Simulation summary

## (1 0 1)-oriented TiNiSi4 surface (No. 123), 12.6 Å thin film
r2SCAN results
specific surface energy: 1.49 J m⁻²

## (11-20)-oriented HfZrCN surface (No. 160), 8.1 Å thin film
SevenNet-0 (machine-learned potential) results
specific surface energy: 2.58 J m⁻²

## LiCu2Sn (P63/mmc), (10-10) surface, 3.6 Å film
PBE results
specific surface energy: 1.39 J m⁻²

## (1 1 1)-oriented fluorite-type cobalt disilicide surface, 15.3 Å thin film
MACE-MPA-0 (machine-learned potential) results
specific surface energy: 1.51 J m⁻²

## Ga3PAs2 (Imm2), (100) surface, 7.9 Å film
r2SCAN results
remark: doubtful: it includes the strain energy of another functional's geometry
specific surface energy: 0.76 J m⁻²

## RuIr (P4/mmm), (110) surface, 7.6 Å film
PBEsol results
specific surface energy: 3.48 J m⁻²

## (0 1 0)-oriented WGeSi surface (No. 63), 12.1 Å thin film
r2SCAN results
remark: doubtful: it includes the strain energy of another functional's geometry
specific surface energy: 2.00 J m⁻²

## molybdenum monoboride (MoB) (No. 141), (1 1 0) surface, 4.4 Å thin film
PET-OMAD-S (machine-learned potential) results
specific surface energy: 2.94 J m⁻²

## (1 1 0)-oriented Heusler Ru2FeSn surface, 6.5 Å thin film
r2SCAN results
remark: doubtful: it includes the strain energy of another functional's geometry
specific surface energy: 2.02 J m⁻²

## (1 1 0)-oriented ordered Hf0.5Zr0.5O2 surface (No. 88), 3.6 Å thin film
PBE results
remark: doubtful: it includes the strain energy of another functional's geometry
specific surface energy: 0.86 J m⁻²

## Ni2B (I4/mcm), (101) surface, 8.1 Å film
PET-OMat-S (machine-learned potential) results
specific surface energy: 2.27 J m⁻²

## (11-20)-oriented SrSnSe2 surface (No. 166), 6.6 Å thin film
PET-MAD-S 1.6 (machine-learned potential) results
specific surface energy: 0.70 J m⁻²

## (1 1 0)-oriented TiGeSi surface (No. 22), 6.4 Å thin film
RPBE results
remark: doubtful: it includes the strain energy of another functional's geometry
specific surface energy: 1.37 J m⁻²

## (0 1 0)-oriented HfSnO4 surface (No. 11), 3.5 Å thin film
PBE results
specific surface energy: 0.81 J m⁻²

## (0 1 0)-oriented AlInGa4P4As2 surface (No. 8), 17.8 Å thin film
PET-MAD-S 1.6 (machine-learned potential) results
specific surface energy: 0.83 J m⁻²

## (0 1 0)-oriented ordered W0.5Mo0.5 surface (No. 65), 13.5 Å thin film
MACE-MPA-0 (machine-learned potential) results
specific surface energy: 3.03 J m⁻²

## marcasite FeTe2 (Pnnm), (010) surface, 9.1 Å film
PET-OMat-S (machine-learned potential) results
specific surface energy: 0.67 J m⁻²

## (0 0 1)-oriented ordered Sn0.5Ge0.5O2 surface (No. 88), 10.7 Å thin film
rigid-ion Morse (force field) results
specific surface energy: 0.82 J m⁻²

## (0 0 1)-oriented Hf2TaC3 surface (No. 139), 20.6 Å thin film
MACE-MPA-0 (machine-learned potential) results
specific surface energy: 2.07 J m⁻²

## hexagonal CsMgCl3 (P63/mmc), (11-20) surface, 7.5 Å film
PET-OMat-S (machine-learned potential) results
specific surface energy: 0.13 J m⁻²

## (1 1 1)-oriented L12 Zr3Al surface, 5.1 Å thin film
PBEsol results
remark: doubtful: it includes the strain energy of another functional's geometry
specific surface energy: 1.82 J m⁻²

## iridium oxide (IrO2) (No. 136), (0 0 1) surface, 7.9 Å thin film
PBEsol results
specific surface energy: 2.83 J m⁻²

## (11-20)-oriented wurtzite gallium phosphide surface (No. 186), 7.8 Å thin film
PBEsol results
specific surface energy: 0.76 J m⁻²
experiment: GaP (F-43m): surface energy = 2 J/m² (single crystal, (111) face, indentation bend fracture)

## (0 0 1)-oriented cubic cobalt diselenide surface, 11.7 Å thin film
r2SCAN results
remark: doubtful: it includes the strain energy of another functional's geometry
specific surface energy: 0.43 J m⁻²